DFT results

- the gas-phase oxidative addition RhCl3 + H2S → RhH(SH)Cl3: ωB97X-D3(BJ) (remark: a species has a lower, rearranged form) sulfur–hydrogen distance across the broken bond in the product 2.69 angstrom, MBO(S···H) for the cleaved bond in the product 0.00, distance between the newly bonded Rh and S atoms in the product 2.31 angstrom, Mayer bond index for the Rh-S bond formed in the product 0.74, distance between the newly bonded Rh and H atoms in the product 1.48 angstrom, Mayer bond index for the Rh-H bond formed in the product 0.92